Simulation summary

| crystal | case | method | remark | result |
|---|---|---|---|---|
| hydroxyl-covered anatase TiO<sub>2</sub>(001) with a terminal OH density of 4.7 × 10¹⁴ cm⁻² | C atom (bonded to H, C and N; one of 2 alike) of intact adsorbed 1,3-dimethylimidazol-2-ylidene, adsorbate coverage of 0.78 per nm² | HSE06 ΔSCF on r²SCAN+rVV10 geometries | the real surface's full reconstruction is left out; at best metastable, as a reacted form is lower | C 1s binding energy (referenced to the vacuum level of the adsorbate-free surface, calibrated to one measured line) 291.51 eV |
| theta-Al<sub>2</sub>O<sub>3</sub> | N–H defect pair (N<sub>O</sub>–H<sub>i</sub>), charge -1, spin 1/2, on the O site with 3 Al at a mean 1.83 Å, about Cs symmetry, nucleus: O with 3 Al at 1.78 Å, 2.93 Å from the atom with the most spin | PBEsol on HSE06 geometries | this charge is never the stable one | isotropic hyperfine parameter a for ¹⁷O -112 MHz; uniaxial hyperfine constant b of the oxygen-17 nucleus (A∥ = a + 2b) -7.05 MHz; ¹⁷O quadrupolar coupling constant C<sub>Q</sub> 3.00 MHz; spin density integrated over the atom's Voronoi cell 0.059 electrons |